Simulation summary

r2SCAN meta-GGA run on hexagonal LaNi3Cu2 (P6/mmm, hexagonal), neutral native lanthanum interstitial, 36-atom simulation cell, with respect to the elemental phases finished: defect formation enthalpy ΔHf = 0.83 eV
DFT (PBEsol) run on tetragonal Ta5Pd(101) (P4/mmm, tetragonal), 12.4 Å thick finished: surface formation energy = 2.74 J/m^2
r²SCAN+SOC run on SrCu2O3 (Cmmm), Rb substituting for Sr, 1 in 6 finished: density of states within about 0.4 eV of the Fermi energy = 0.285 states/eV per atom
r2SCAN meta-GGA run on tetragonal Sr2Ca2Mg(100) (I4/mmm, tetragonal), 4.2 Å thick (remark: doubtful: it includes the strain energy of another functional's geometry) finished: surface formation energy = 0.52 J/m^2
optPBE-vdW run on triclinic RbSb2Se4(110) (P-1, triclinic), 10.6 Å thick (remark: doubtful: it includes the strain energy of another functional's geometry) finished: surface formation energy = 0.29 J/m^2
DFT (PBEsol) run on orthorhombic MnVSb2O8(010) (Cmmm, orthorhombic), 9.8 Å thick finished: density of states within about 0.2 eV of the Fermi energy = 0.332 states/eV per atom, electron spin polarization in an energy window around EF = 82.68 %, largest on-site spin moment = 3.751 μB
DFT (PBEsol) run on BaV2F6 (P-31m), (11-20) surface, 11.0 Å film (remark: not the ground state) finished: electron affinity χ = 2.43 eV
DFT (PBEsol) run on monoclinic Ti8Al2CN3O2 (Cm, monoclinic) finished: formation enthalpy = -1.69 eV per atom
r2SCAN meta-GGA run on tetragonal ZrGeO4 (P4/nbm, tetragonal) (remark: doubtful: the cell and its end members may not have kept one structure) finished: excess enthalpy over a mechanical mixture of Pbcn GeO2 and Pbcn ZrO2 = -15.34 meV/atom
WC run on Ta2NiAl3 (R-3m), Cu substituting for Ni, 1 in 4 finished: density of states within about 0.4 eV of the Fermi energy = 0.501 states/eV per atom
vdW-DF-cx run on orthorhombic NbMo2ReS8 (Imm2, orthorhombic), neutral native niobium interstitial, 24-atom simulation cell, with respect to the elemental phases (remark: doubtful: it includes the strain energy of another functional's geometry) finished: defect formation enthalpy ΔHf = 0.41 eV
r2SCAN meta-GGA run on cubic EuPt4In (F-43m, cubic), potassium-on-europium substitution, on 1 of 4 sublattice sites finished: density of states within about 0.4 eV of the Fermi energy = 1.177 states/eV per atom, electron spin polarization in an energy window around EF = 68.81 %, total magnetic moment per cell = 19.94 μB, largest on-site spin moment = 6.362 μB
HSE06 hybrid DFT run on monoclinic Sr2YSbO6(010) (P21/c, monoclinic), 11.7 Å thick finished: surface formation energy = 1.28 J/m^2
HSE06 hybrid DFT run on ZrUS2Se2 (Pmn21) finished: total magnetic moment per atom = 0.33 μB per atom
WC run on monoclinic W5Ag2(110) (C2/m, monoclinic), 8.7 Å thick finished: calculated Eg = 0.00 eV
MACE-MPA-0+D3(BJ) (machine-learned potential) run on tetragonal Li2AgAsS4(100) (I-42m, tetragonal), 11.1 Å thick finished: surface formation energy = 0.70 J/m^2
r2SCAN meta-GGA run on cubic MnRhCoZn (F-43m, cubic), neutral cobalt on the zinc site, 32-atom simulation cell, with respect to the elemental phases finished: defect formation enthalpy ΔHf = 0.18 eV
PET-OMat-S (machine-learned potential) run on trigonal RuNi3Cu2 (P3m1, trigonal) (remark: without LO-TO splitting) finished: ω_max(Γ) = 283 1/cm
r2SCAN meta-GGA run on hexagonal TiCu2 (P6/mmm, hexagonal) finished: lattice constant a = 4.219 Å, lattice parameter c = 2.522 Å
HSE06 hybrid DFT run on tetragonal MgIrGe(100) (P4/nmm, tetragonal), 10.2 Å thick (remark: doubtful: it includes the strain energy of another functional's geometry) finished: surface formation energy = 1.38 J/m^2
HSE06+D3(BJ) run on monoclinic TaW3S5Se3 (Pm, monoclinic), neutral missing tungsten atom (next to 2 S and 4 Se), 24-atom simulation cell, with respect to the elemental phases (remark: doubtful: it includes the strain energy of another functional's geometry) finished: defect formation enthalpy ΔHf = 4.44 eV
DFT (PBEsol) run on InSn2, (001)-oriented slab, around 7 angstroms thick, outermost tin swapped out for antimony finished: electron work function = 4.55 eV
HSE06 hybrid DFT run on Ni4Zn, (110)-oriented slab, slab thickness ca. 12 Å, Miller indices {210} in the underlying cubic lattice, Pt substitution at the outermost Ni positions finished: density of states within about 0.2 eV of the Fermi energy = 0.227 states/eV per atom, electron spin polarization in an energy window around EF = 2.58 %, largest on-site spin moment = 0.959 μB
SevenNet-0 (machine-learned potential) run on Sc6Co3As2P (C2) finished: volume = 17.3 Å^3/atom